Mg₂HfO₄ [No. 12] by DFT-r2SCAN -> elastic stiffness C46 34.6 GPa
Bi3Sb [Pmm2] by r2SCAN+rVV10 -> V/N 34.3 Å³ per atom